* a-InGaZnO (In:Ga:Zn = 1:3:6), interstitial H (charge 0; as H on metal; nearest metals Zn at 1.7 Å, Zn at 1.7 Å, Zn at 2.6 Å, Zn at 3.3 Å and Ga at 3.4 Å): HSE06 (remark: not checked against measurements; a learned potential made the glass; the structure isn't a minimum in HSE06) energy relative to the mean of the two neighbouring charge states (positive if this form is never stable, counting only the hydride at -1) 2.45 eV
* ZnTe in F-43m, (111)[11-2] shear loading, all other σ_ij = 0: r²SCAN stiffness of the softest long-wavelength acoustic wave (at 52.5% shear strain) 2.1 GPa
* step in which adsorbed Rh(CH2CHCH2)(CO)2 and adsorbed O react to give adsorbed Rh(CO)2 and adsorbed CH2CH(CH2)O on Rh(100): harmonic transition-state theory on optB88-vdW//rev-vdW-DF2 (remark: the same calculation in rev-vdW-DF2 missed its lab check on barriers; the saddle is only one stage's, and another may be higher; a much lower path may exist; DFT didn't follow the whole path) log10 of the forward rate constant in s⁻¹ (200 °C, per site at unit coverages) 0.0, log10 of the forward rate constant in s⁻¹ (300 °C, per site at unit coverages) 2.2, log10 of the forward rate constant in s⁻¹ (400 °C, per site at unit coverages) 3.8, log10 of the backward rate constant in s⁻¹ (300 °C, per site at unit coverages) 4.9
* 4H-SiC, complex formed by a Mg-for-Si substitution and a P-for-C substitution, 4H polytype, charge 0, spin 1/2, on the quasi-cubic site of C and the quasi-cubic site of Si, about Cs symmetry, nucleus: P with 3 Si at 2.13 to 2.15 Å and 1 Mg at 2.34 Å, part of the defect, 3.22 Å from the atom with the most spin: r²SCAN on HSE06 geometries net spin on the atom (in its Voronoi cell) 0.030 electrons
* amorphous InGaZnO4 (cooled at 3 K/ps), Ga atom (bonded to 4 O; 3.78 Å from the defect) at interstitial H (charge -1; as H on metal; nearest metals Zn at 1.6 Å, Ga at 1.7 Å, Zn at 3.0 Å, Ga at 3.2 Å and In at 3.3 Å): r²SCAN (remark: not checked against measurements; a learned potential made the glass; usually not the lowest form at this charge; without the cell's charged background, about 0.2 eV higher per unit of positive charge; with the core hole its sign may differ) initial-state Ga 1s binding-energy shift (relative to its element's mean in the defect-free film) -0.33 eV, initial-state Ga 1s binding-energy shift (relative to the same atom without the defect) -0.18 eV
* HfO2(-111) (monoclinic, hydroxylated, 2.3 terminal OH nm⁻² + 2.3 bridging OH nm⁻²), N atom (bonded to 2 C and Hf, and to Hf of the surface) of intact adsorbed HfCp(NMe2)3, surface coverage 0.76 nm⁻²: PBEsol ΔSCF on r²SCAN+rVV10 geometries (remark: not checked against measurements) core-level N 1s binding-energy shift (relative to N bonded to 2 C and Hf in gaseous HfCp(NMe2)3, a mean over 3 such atoms) 0.59 eV
* a-InGaO (In:Ga = 3:1), O atom (bonded to 3 In and 1 Ga; 3.52 Å from the defect) at interstitial H (charge +1; as a hydroxyl; nearest metals In at 2.4 Å, In at 2.4 Å, In at 2.8 Å, In at 2.9 Å and In at 2.9 Å): r²SCAN (remark: not checked against measurements; a learned potential made the glass; without the cell's charged background, about 0.2 eV higher per unit of positive charge; with the core hole its sign may differ) initial-state O 1s binding-energy shift (relative to its element's mean in the defect-free film) -0.02 eV, initial-state O 1s binding-energy shift (relative to the same atom without the defect) 0.21 eV
* a-GaZnO (Ga:Zn = 1:5), O atom (bonded to 4 Zn; 2.82 Å from the defect) at an O vacancy holding one H (charge -1; as H on metal; the missing O was bonded to 4 Zn; nearest metals Zn at 1.6 Å, Zn at 1.8 Å, Zn at 1.8 Å, Zn at 2.5 Å and Zn at 3.4 Å): LAK on r²SCAN geometries (remark: such values missed their lab check; a learned potential made the glass; metals trap two of the electrons, and in HSE06 such forms are almost never as stable as charge +1) quadrupole coupling C_Q of ¹⁷O -2.96 MHz
* uncharged 180° domain wall in an SnS-type monolayer of Ge2STe (Ge and S above, Ge and Te below), started on a row with a lower metal, two walls per 10 cells: r²SCAN+rVV10 (remark: not checked against measurements; the wall may be at a saddle, and functionals differ widely) wall energy (negative if stripes are preferred) 122.73 meV/Å, wall width (from the steepest gradient between rows) 4.1 Å, peak polar displacement between the walls as a share of the uniform layer's 0.99
* substitution equilibrium [Ge(OH)6]²⁻ + C3H6O3 ⇄ [Ge(C3H4O3)(OH)4]²⁻ + 2 H2O in aqueous medium, ligand, in any protonation state: L-lactate: ωB97M-V/SMD//B3LYP-D4 with 12 explicit outer waters plus a DLPNO-CCSD(T) correction found without them (remark: not checked against measurements, and ωB97M-V/SMD's mean absolute error on binding constants is 2.5 log units) log10 of the equilibrium constant at 25 °C 12.8
* HCl adsorbed on Si-terminated NbSi2(10-12) precovered with 3.9 SiCl per nm², 1.53 nm² cell: rev-vdW-DF2 (remark: this method missed its lab check on clean surfaces) adsorption energy (negative if bound) -0.29 eV, change in adsorption energy from the clean surface (positive if weaker) -0.05 eV
* near-interfacial V_O defect with one N atom added, a-Al2O3 on a-In3GaZn2O8, z = 2.6 Å into amorphous In3GaZn2O8, with z = 0 at interface 1: HSE06 (remark: one site in one model; shallow levels aren't counted; the defect moves or rebonds away from this site; includes a wider rearrangement of the stack; a more oxidized form may be more stable) stable charge with the Fermi level at the VBM of amorphous In3GaZn2O8 5 e
* grain boundary diffusion of O along the Σ5 (310)[001] symmetric tilt grain boundary in fcc Ag: PBEsol (remark: the same calculation in r2SCAN missed its lab check) segregation energy from its most stable site in bulk Ag (negative if bound) -0.91 eV
* the reaction Si3H8* → SiH3SiH2SiH2* + H* on Si-terminated Mo3Si(110) precovered with 3.7 PF3 per nm², 1.35 nm² cell: harmonic transition-state theory on RPBE//rev-vdW-DF2 (remark: the layer rearranges into a higher form than its reference, and a lower one may exist; the reactant is unbound in this method, so this means little) log10 of the forward rate constant in s⁻¹ (200 °C) 12.3, log10 of the forward rate constant in s⁻¹ (300 °C) 12.5, log10 of the forward rate constant in s⁻¹ (400 °C) 12.6
* silicon (100)-(2×1) surface whose dimers each carry one NH2 and one H, with NH2 always on the same side of the row, etch step (*Si)2(*SiH)Si(NH2) + HCl(g) → (*Si)2SiCl(NH2) + *SiH2 (HCl breaking the Si-Si dimer bond), A_cell = 1.18 nm²: rev-vdW-DF2//r²SCAN+rVV10 (remark: r2SCAN+rVV10 missed its lab check on barriers; a higher saddle may lie on the way) transition-state energy (relative to the separated reactants) 0.48 eV, reverse barrier 1.50 eV
* HfBr4/Si2Cl6/H2 thermal ALD of HfSi on the Si-terminated HfSi(210) surface (axes b < c < a), doses: 10 Pa for 2 s then 100 Pa for 10 s then 100 Pa for 10 s, with 5 s purges: a mean-field microkinetic model on optB88-vdW//rev-vdW-DF2 (worse than guessing on published processes) (remark: this model missed its lab check; some by-products' volatility is assumed; no growth of HfSi; that may be false, as this functional puts deposition too far uphill) net Hf growth per cycle (300 °C) 0.00 atoms/nm², net Si growth per cycle (300 °C) 0.00 atoms/nm², net Hf growth per cycle (400 °C) -0.0094 atoms/nm², net Si growth per cycle (400 °C) -0.0094 atoms/nm²